First-principles data

compound & space group & case & functional & remark & energy of formation [eV] \\
\hline
BaYZn2Ge2 & P63/mmc & neutral Y vacancy, 36-atom cell, from the pure elements & PBEsol & - & 3.13 \\
discandium carbide & R-3m, No. 166 & neutral scandium self-interstitial, Sc-rich limit, 36-atom supercell & BEEF-vdW & doubtful: it includes the strain energy of another functional's geometry & 3.55 \\
Hg$_3$S$_2$Se & Cm, No. 8 & neutral selenium vacancy, 36-atom supercell, referenced to the pure elements & HSE06 & doubtful: it includes the strain energy of another functional's geometry & 1.79 \\
Ti$_2$PdAl$_8$ & P4/mmm, No. 123 & neutral antisite titanium on the palladium sublattice, 44-atom supercell, referenced to the pure elements & r2SCAN+rVV10 & doubtful: it includes the strain energy of another functional's geometry & 2.92 \\
ZrTaW$_{14}$ & Cmmm, No. 65 & neutral tungsten vacancy (site 6 of 6), 32-atom supercell, referenced to the pure elements & r2SCAN & - & 3.75 \\
Sc$_3$CuZn$_3$Si$_2$ & P31m, No. 157 & neutral antisite zinc on the silicon sublattice, 27-atom supercell, referenced to the pure elements & PBEsol & - & 1.14 \\
ordered Ge$_{0.125}$Si$_{0.875}$ & P2/c, No. 13 & neutral silicon vacancy (site 4 of 4), Si-rich limit, 32-atom supercell & MS0 & doubtful: it includes the strain energy of another functional's geometry & 4.62 \\
Hf$_4$Ir$_3$Cu & Pmm2, No. 25 & neutral hafnium vacancy (next to 2 Hf and 7 Ir), 32-atom supercell, referenced to the pure elements & PBEsol & - & 4.22 \\
Ti$_2$Si$_3$ & P6$_3$/mmc, No. 194 & neutral titanium vacancy, Si-rich limit, 40-atom supercell & r2SCAN+rVV10 & - & 2.29 \\
Ru$_2$IrSi$_3$ & P4/mmm, No. 123 & neutral iridium vacancy, 24-atom supercell, referenced to the pure elements & LDA & doubtful: it includes the strain energy of another functional's geometry & 0.58 \\
TiSn$_4$Se$_{10}$ & P-3m1, No. 164 & neutral interstitial hydrogen atom, 45-atom supercell, referenced to the pure elements & rVV10 & - & 0.46 \\
Sc$_3$Ir$_2$Zn & P4/mmm, No. 123 & neutral antisite iridium on the zinc sublattice, 24-atom supercell, referenced to the pure elements & PBEsol & - & -1.06 \\
CaFeTeO$_6$ & P312, No. 149 & neutral calcium self-interstitial, 27-atom supercell, referenced to the pure elements & r2SCAN & - & -4.63 \\
ordered Sn$_{0.0625}$Si$_{0.4375}$Ge$_{0.5}$ & Amm2, No. 38 & neutral germanium vacancy (site 3 of 4), 32-atom supercell, referenced to the pure elements & HSE06 & doubtful: it includes the strain energy of another functional's geometry & 3.10 \\
Ti$_4$Zr$_2$C$_5$ & R-3m, No. 166 & neutral titanium vacancy (site 1 of 2), 33-atom supercell, referenced to the pure elements & HSE06 & doubtful: it includes the strain energy of another functional's geometry & 4.21 \\
Hf$_2$V$_3$Rh & R-3m, No. 166 & neutral antisite hafnium on the vanadium sublattice, 24-atom supercell, referenced to the pure elements & r2SCAN & - & 0.79 \\
Au$_2$GeSb & R-3m, No. 166 & neutral antisite germanium on the antimony sublattice, 28-atom supercell, referenced to the pure elements & PET-MAD-S 1.6 (machine-learned potential) & - & 0.32 \\
RaAg2SnSe4 & I222 & neutral Se-on-Sn antisite, 32-atom cell, from the pure elements & r2SCAN & - & 2.78 \\
AgCu2SbSe4 & I-42m & neutral Ag-on-Se antisite, 32-atom cell, from the pure elements & HSE06 & doubtful: it includes the strain energy of another functional's geometry & 1.50 \\
RuCl2Br & Cc & neutral Ru vacancy, 32-atom cell, from the pure elements & HSE06+D3(BJ) & doubtful: it includes the strain energy of another functional's geometry & 3.69 \\
Hf5TaRu6 & Immm & neutral Hf vacancy (site 3 of 3), 24-atom cell, from the pure elements & MACE-MPA-0 (machine-learned potential) & - & 3.33 \\
Sc4Cu2GaAl & R-3m & neutral Sc vacancy (14-fold site), 32-atom cell, from the pure elements & PBEsol & - & 2.32 \\
Mo2NiAl5 & P4/mmm & neutral Ni vacancy, 32-atom cell, from the pure elements & LDA & doubtful: it includes the strain energy of another functional's geometry & 1.56 \\
Sc$_2$InN$_3$ & P2/m, No. 10 & neutral indium vacancy, 24-atom supercell, referenced to the pure elements & LDA & doubtful: it includes the strain energy of another functional's geometry & 5.19 \\
CaPd$_2$O$_4$ & I4$_1$/a, No. 88 & neutral antisite calcium on the palladium sublattice, 28-atom supercell, referenced to the pure elements & MS2 & doubtful: it includes the strain energy of another functional's geometry & -2.60 \\
Sr$_3$IrN$_3$ & P6$_3$/m, No. 176 & neutral iridium self-interstitial, 28-atom supercell, referenced to the pure elements & PBEsol & - & 2.00 \\
Sc$_4$GaAl$_2$N$_7$ & Cm, No. 8 & neutral scandium vacancy (site 1 of 4), 28-atom supercell, referenced to the pure elements & HSE06 & doubtful: it includes the strain energy of another functional's geometry & 10.94 \\
vacancy-ordered double perovskite rubidium hexachlorozirconate & - & neutral rubidium vacancy, 36-atom supercell, referenced to the pure elements & r2SCAN & - & 5.97 \\
Hf$_3$Zr$_3$CN$_3$ & Cm, No. 8 & neutral antisite zirconium on the hafnium sublattice (next to 3 C and 3 N), 30-atom supercell, referenced to the pure elements & HSE06 & doubtful: it includes the strain energy of another functional's geometry & -0.02 \\
In5GaSb6 & P2 & neutral Sb vacancy (next to 4 In), 24-atom cell, from the pure elements & LDA & doubtful: it includes the strain energy of another functional's geometry & 2.73 \\
NaYCoWO6 & P21 & neutral Y-on-Na antisite, 40-atom cell, from the pure elements & LDA & doubtful: it includes the strain energy of another functional's geometry & -3.78 \\
RuRh2Al3 & P4/mmm & neutral Ru-on-Al antisite (14-fold site), 24-atom cell, from the pure elements & HSE06 & doubtful: it includes the strain energy of another functional's geometry & 3.52 \\